Simulation summary

Task: estimate the RPBE result for fcc Cu symmetric tilt Σ5 (210)/[001] GB with In solute (one solute atom per 0.86 nm²) (remark: the same calculation in r2SCAN missed its lab check).
Answer: segregation energy from a substitutional site in bulk Cu (negative if bound) (most stable site) -0.72 eV

Task: estimate the LAK on r2SCAN geometries result for an O atom (bonded to 1 In and 3 Zn; 2.98 Å from the defect) at interstitial H (charge -1; as a hydroxyl; nearest metals In at 2.4 Å, Zn at 2.5 Å, Zn at 2.6 Å, Zn at 2.8 Å and Zn at 2.9 Å) in amorphous In-Zn oxide (In:Zn = 1:3) (remark: such values missed their lab check; a learned potential made the glass; it may ionize in a larger cell; metals trap two of the electrons, and in HSE06 such forms are almost never as stable as charge +1; includes a lasting rearrangement of the glass).
Answer: quadrupole coupling C_Q of ¹⁷O 2.97 MHz

Task: estimate the r2SCAN+rVV10//rev-vdW-DF2 result for layer of C adatoms on the (111) surface of Ni (0.85 nm² cell) (remark: not checked against measurements; the surface itself rearranges).
Answer: mean formation energy per adsorbate (9.4 per nm², against CH4(g) and H2(g)) 1.90 eV

Q: What does r2SCAN+rVV10 give for the band of the O-H stretch of hydrogen-bonded OH bonded to two Al (mixed with the O-H stretch of weakly hydrogen-bonded OH bonded to two Al; the highest in wavenumber of 3 such; one mode per cell) at the reacting site after the step O-H* + SiMe3Cl → O-SiMe3* + HCl on hydroxylated α-Al2O3(0001), with 15.3 bridging OH per nm² (1.4 nm² cell) (remark: the product may have lower forms)?
A: The mean length of the stretching bonds is 0.957 Å, the Cartesian force constant between the bond's two atoms (along the bond) is 49.8 eV/Å², the share of the named motion in the band is 77 % and the hydrogen-bond length from H to C is 2.01 Å.